First-principles data

ZrO2 in non-crystalline form, reaction Zr-O + NH3 → Zr-NH2 + H-O of one molecule with one Zr-O bond, one representative bond, d(Zr–O) = 2.02 Å, forming ∠Zr–O–Zr = 107° and 145°, attacked Zr bound to 7 O, leaving O to 3 Zr by transition-state theory on r²SCAN+rVV10 (remark: not checked against measurements; a learned potential made the glass; other bonds change too; may be several orders of magnitude too high; the search is unsure in glasses with a metal; includes the molecule's move from another atom, where it may react more easily; rough, as the saddle's unstable mode wasn't resolved; the attacked bond doesn't fully break; no tunnelling or back reaction) -> log10 of the rate constant in s⁻¹ (once the molecule is beside the bond, 25 °C) -3.1
polar Pca2₁ ZrO2 containing Ba on 3.12% of cation sites together with compensating O-site vacancies on 1.56% of O sites, (111)-oriented film, ε = -1% (biaxial), one Zr31BaO63 special quasirandom structure, monodomain, x1 along the long cell axis, x3 along P referenced to fluorite by LDA (remark: not checked against measurements) -> piezoelectric constant e33 -2.23 C/m², piezoelectric constant e31 -1.10 C/m², piezoelectric constant e32 -2.07 C/m², piezoelectric constant e15 -0.14 C/m², piezoelectric constant e24 0.69 C/m²
cubic Sc2O3 (Ia-3), N on O's site next to interstitial H, charge 0, C1 symmetry, local vibrational mode: the 2nd highest of 2, a bend or wag of H across its bond to N by PBEsol at r²SCAN's lattice -> harmonic wavenumber 918 cm-1
AlN, Bi incorporated on the Al sublattice, q = +2, defect density 1×10²⁰ cm⁻³, without phonon-carrier scattering, orientational average by PBEsol (partly with r²SCAN force constants) + T-matrix and Boltzmann transport (remark: the same calculation in r2SCAN missed its lab check on dopants that give free carriers; the defect's scattering is probably a little low; from a small supercell, whose images affect the defect strongly) -> lattice thermal conductivity at 300 K (free paths limited by boundaries to 20 nm) 26.8 W/(m K), lattice thermal conductivity at 300 K (free paths limited by boundaries to 100 nm) 52.4 W/(m K), lattice thermal conductivity at 300 K (free paths limited by boundaries to 1000 nm) 74.4 W/(m K)
Pd7P3 (R-3) by r²SCAN+rVV10//rev-vdW-DF2 (remark: not checked against measurements; counts from a falsely ferromagnetic state of an element) -> formation energy (from solid Pd and black phosphorus) -0.5 eV per atom
decomposition of chemisorbed or physisorbed CHCC to surface-bound CCC and H on Al/Co-terminated CoAl(110) by RPBE//rev-vdW-DF2 (remark: not checked against measurements; the program warned about an electronic state) -> reaction energy (each species adsorbed separately) -0.15 eV
a-SiO2 with a surface OH coverage of 4.1 per nm², tricarbonyl(trimethylenemethane)ruthenium adsorbed on a full inhibitor layer of butanoic acid (bound by nPrCOOH + OH* → C4H7O2* + H2O; 3.4 per nm²), A = 1.45 nm² per cell by ωB97M-V//r²SCAN+rVV10 (remark: not checked against measurements; one patch of a glass that a learned potential made; the slab has a lower form) -> molecular adsorption energy (negative if bound) -0.75 eV
second intermediate in the aqueous cleavage of the Si-N bond of Si(NH2)2-NH in the ring Si(NH2)2NH(SiH2NH) (a cluster model of silicon nitride) by F⁻, 3 further explicit waters, etchant at 1 mol/L, associative path; at this point: adduct by B3LYP-D4/C-PCM -> Si-N distance (bond to the leaving group) 2.173 Å, Si-F distance (new bond) 1.693 Å, angle between the new bond and the bond to the leaving group 173 degrees
amorphous In-Zn oxide (In:Zn = 2:1), O vacancy (charge +1; the missing O was bonded to 3 In and 1 Zn; nearest metals In at 1.8 Å, In at 2.2 Å, Zn at 2.2 Å, In at 2.8 Å and In at 3.6 Å) by LAK on r²SCAN geometries (remark: not checked against measurements; a learned potential made the glass; it may ionize in a larger cell; this form is never the stable one in HSE06) -> standard deviation of the whole ESR pattern from In, Ga and H hyperfine splittings 390.6 mT, standard deviation of the whole ESR pattern from In, Ga and H hyperfine splittings (without the nucleus that adds most) 36.2 mT, participation ratio of the spin (as a share of a cell of about 170 atoms) 0.055
Ru (P63/mmc), interstitial O, 96-site supercell by r2SCAN -> Bader charge of O -0.96 e, shortest O-Ru distance 1.88 Å, coordination number of O 4, relaxation volume 11.0 Å³, lowest principal value of the elastic dipole tensor 19.2 eV, middle principal value of the elastic dipole tensor 19.2 eV
bare Mo(110) slab, full inhibitor layer of CF3C2H4SH (bound by CF3C2H4SH → C3H4SF3* + ½ H2), in-plane cell area 1.54 nm², areal density of 5.9 molecules/nm² by RPBE//r²SCAN+rVV10 (remark: r2SCAN+rVV10 missed its lab check on layers' densities and losses; its electronic state is in doubt) -> mean reaction energy per molecule -0.99 eV, reaction energy of putting back the most weakly held molecule 0.27 eV
gas-phase dissociative electron attachment e⁻ + NHiPr → iPr⁻ + NH, parent molecule: isopropylaminyl radical by PBE0-D3(BJ)//ωB97X-D3(BJ) (remark: not checked against measurements) -> thermochemical threshold energy at 0 K 3.67 eV
scission of the germanium–oxygen bond in Ge(OH)3-OSi(OH)3 (a molecular model for the oxide of SiGe) by H3PO4 in water, with 3 extra explicit water molecules and 1 M etchant, via an associative route by r²SCAN-D4/SMD//B3LYP-D4 (remark: this method missed its lab check) -> Gibbs energy of the product complex relative to the separated reactants (25 °C) 2.0 kJ/mol
a rearranged form of bare β-Ga2O3(010), after replacing 5.1 O per nm² by 2 F each, 1.37 nm² cell by r²SCAN+rVV10 (remark: a rebuilt layer, which a real surface needn't reach; from a provisional projection) -> mean F-Ga ICOHP (added F bonded to 2 Ga) -4.70 eV, mean F-Ga bond order ICOBI (added F bonded to 2 Ga) 0.40
an isolated pair of neutral Ne and Zn atoms, lowest electronic state found, classical scattering by the repulsive part of the potential, by centre-of-mass energy by scalar-relativistic PBE0 (remark: not checked against measurements) -> momentum-transfer cross section (at 100 eV) 2.67 Å², momentum-transfer cross section (at 300 eV) 1.54 Å², momentum-transfer cross section (at 1000 eV) 0.721 Å², momentum-transfer cross section (at 3000 eV) 0.330 Å²
Cl-capped (001) face of silicon with 2×1 periodicity, band of the antisymmetric Si-Cl stretch of Cl bonded to Si (2 modes per cell) at the reacting site after the step SiCl2(g) + Cl* → SiCl3* (at a surface Si atom), in-plane cell area of 2.4 nm² by rev-vdW-DF2 (remark: the product may have lower forms) -> harmonic wavenumber (intensity-weighted mean) 567 cm-1
reaction Hhfac* → hfac* + H* on Ir(111), Hhfac: hexafluoroacetylacetone (enol), hfac: hexafluoroacetylacetonate by RPBE//rev-vdW-DF2 (remark: the reactant is unbound in this method, so this means little) -> activation barrier from the adsorbed reactant 0.60 eV
the gas-phase ion-pair formation e⁻ + N2H2 → NH⁺ + NH⁻ + e⁻, parent molecule: diazene by PBE0-D3(BJ)//ωB97X-D3(BJ) (remark: not checked against measurements; a ground state's spin is unsure) -> thermochemical threshold energy at 0 K 18.54 eV
F⁻-mediated splitting of Sc(OH)2(H2O)-NHSc(OH)2(H2O) (ScN model cluster) at its Sc–N bond under aqueous conditions, 1 M etchant, 3 more waters treated explicitly, bond from the metal to the incoming group forms first by r²SCAN-D4/SMD//B3LYP-D4 (remark: this method missed its lab check; includes the metal's uptake of water; the metal may hold too few waters; forms with a further bridge, which can be much lower, were left out) -> Gibbs energy of the reactant complex relative to the separated reactants (25 °C) -36.1 kJ/mol, Gibbs energy of the first transition state relative to the separated reactants (Sc-F forms, 25 °C) -17.5 kJ/mol, Gibbs energy of the intermediate relative to the separated reactants (with the bond whole and a new group other than water on the metal, 25 °C) -76.1 kJ/mol, Gibbs energy of the second transition state relative to the separated reactants (Sc-N breaks and H transfer, 25 °C) -39.5 kJ/mol, Gibbs energy of the product complex relative to the separated reactants (25 °C) -117.3 kJ/mol
OsY3 (Pnma), geometry optimized at the r²SCAN level, axis convention c < a < b by r²SCAN+SOC + Boltzmann transport with a constant relaxation time (remark: the same calculation in r2SCAN missed its lab check on Hall coefficients for a constant mean free path) -> ordinary weak-field Hall coefficient at 295 K (negative if electron-like) (field along a) -9.88 ×10⁻¹⁰ m³/C, ordinary weak-field Hall coefficient at 295 K (negative if electron-like) (field along b) -16.0 ×10⁻¹⁰ m³/C, ordinary weak-field Hall coefficient at 295 K (negative if electron-like) (field along c) 0.905 ×10⁻¹⁰ m³/C, ordinary weak-field Hall coefficient at 295 K (negative if electron-like) (averaged over directions) -8.34 ×10⁻¹⁰ m³/C
In-Ga-O in the amorphous phase (In:Ga at. ratio 2:1), Ga atom (neighbours O at 1.83, 1.84 and 1.86 Å; nearest metal Ga at 3.20 Å; 1.77 Å from the defect) with the most spin in its sphere at an O vacancy (charge +1; the missing O was bonded to 1 In and 2 Ga; nearest metals Ga at 1.8 Å, Ga at 2.1 Å, In at 2.3 Å, In at 3.1 Å and In at 3.5 Å) by HSE06 on r²SCAN geometries (remark: not checked against measurements; a learned potential made the glass; it may ionize in a larger cell; this method's Ga and In couplings were 30 to 70% too small in two measured radicals; the isotropic part lacks core polarization; this form is never the stable one in HSE06) -> isotropic ⁶⁹Ga hyperfine coupling 1510 MHz, principal ⁶⁹Ga hyperfine value (smallest in size) 1451 MHz, principal ⁶⁹Ga hyperfine value (middle in size) 1454 MHz, principal ⁶⁹Ga hyperfine value (largest in size) 1627 MHz
amorphous multicomponent oxide with In, Ga and Zn cations in a mole ratio of 1:2:1, O atom (neighbours Ga at 1.84 Å (which has 5 O), Ga at 1.85 Å (4 O), Zn at 2.16 Å (5 O), Zn at 2.44 Å (5 O)), defect-free, melt-quenched sample 1 by r2SCAN (remark: not checked against measurements; a learned potential made the glass) -> initial-state O 1s binding-energy shift (relative to its element's mean in the defect-free film) -0.14 eV
Cu (Fm-3m), Si-F pair (Si on Cu's site and F on Cu's site), 108-site supercell by r2SCAN (remark: not checked against measurements; only an order of magnitude, with no vibrational entropy) -> log10 of the equilibrium pairing constant (the pairs' concentration over the product of the lone atoms', all per host atom, in dilute solution at 100 °C) 1.5, log10 of the equilibrium pairing constant (the pairs' concentration over the product of the lone atoms', all per host atom, in dilute solution at 400 °C) 0.8
an extra Ge atom in hydrogenated amorphous silicon carbonitride (SiCN:H) with 39% H, charge +2, Fermi level at mid-gap, mean over cells' lowest sites by DD-PBE0 on r²SCAN geometries (remark: not checked against measurements; the glass is a bond-switching model) -> solution energy (against a free Ge atom) -0.22 eV
4H-SiC, Fe incorporated on the Si sublattice, polytype 4H, site Si_h, defect charge q = 0, directional avg. by PBEsol (partly with r²SCAN force constants) + T-matrix and Boltzmann transport (remark: the same calculation in r2SCAN missed its lab check; from a small supercell, whose images affect the defect strongly) -> lattice thermal conductivity at 300 K (1e17 defects/cm³) 425 W/(m K), lattice thermal conductivity at 300 K (1e18 defects/cm³) 419 W/(m K), lattice thermal conductivity at 300 K (1e19 defects/cm³) 373 W/(m K), lattice thermal conductivity at 300 K (1e20 defects/cm³) 237 W/(m K), lattice thermal conductivity at 300 K (1e21 defects/cm³) 110 W/(m K)
bare monoclinic HfO2(-111), ordered monolayer of the thiol C6H5F9S (R-SH → RS* + H*, R = 1H,1H,2H,2H-perfluorohexyl, H* on a surface anion), 3.44 molecules per nm², 3 per cell by rev-vdW-DF2 (remark: this kind of calculation missed its lab check; protons moved, so the layer isn't quite the equation's product) -> monolayer thickness (from the uncoated surface's top atom to the molecules', not counting H) 8.3 Å
Ru_i in CDO (SiCOH), CH3/Si = 2/3, charge state -1, averaged over the lowest-energy site in each cell by r2SCAN (remark: this method missed its lab check; the glass is a bond-switching model) -> distance from Ru to its nearest atom 1.55 Å
anatase phase of TiO2, pseudomorphic (112) layer, biaxial strain ε_∥ = +1%, C2/c, indexed on the ideal anatase cell with b ≥ a, one domain, constant-strain conditions at 0 K by r²SCAN+rVV10 with PBEsol's Born charges and ε∞ (remark: this method missed its lab check) -> permittivity between fields of ±1 MV/cm (normal to the film) 48.8, polarization induced by 1 MV/cm (normal to the film) 4.23 μC/cm², energy density stored at 1 MV/cm (normal to the film) 2.10 J/cm³
(Y, F) co-substituted perovskite CaTiO3 (1 Y on Ti sites and 1 F on O sites per 8 formula units), most favorable arrangement found, P1 symmetry, no external stress by DD-PBE0 on r²SCAN+rVV10 geometries (remark: not checked against measurements) -> calculated band gap 4.2 eV
fluorinated bixbyite Y2O3(111), with 3.1 F per nm², reaction Y(CH3)* + 2 F* → Y vacancy + YF2(CH3)(g) at a top Y atom (originally bonded to 3 O and 3 F), 1.94 nm² cell by ωB97M-V//r²SCAN+rVV10 (remark: not checked against measurements) -> desorption energy of the etch product 8.73 eV
amorphous In-Ga-Zn oxide (In:Ga:Zn = 1:1:2), O atom (neighbours Ga at 1.86 Å (which has 4 O), Zn at 2.09 Å (3 O), In at 2.12 Å (6 O), Zn at 2.13 Å (4 O); 3.5 Å from the defect) at an O vacancy (charge 0; the missing O was bonded to 3 In and 1 Zn; nearest metals In at 1.8 Å, Zn at 1.8 Å, In at 2.2 Å, In at 2.9 Å and Zn at 3.7 Å) by HSE06 on r²SCAN geometries (remark: such values missed their lab check; a learned potential made the glass; the sign means little, as η is near 1) -> quadrupole coupling C_Q of ¹⁷O -2.19 MHz, field-gradient asymmetry η 0.79
am-InGaZnO4, O atom (bonded to 3 In and 1 Zn; 3.08 Å from the defect) at an O vacancy (charge 0; the missing O was bonded to 2 In and 2 Zn; nearest metals In at 1.4 Å, Zn at 1.8 Å, In at 2.4 Å, Zn at 2.8 Å and In at 3.8 Å) by r2SCAN (remark: such values missed their lab check; a learned potential made the glass) -> quadrupole coupling C_Q of ¹⁷O -2.25 MHz, field-gradient asymmetry η 0.80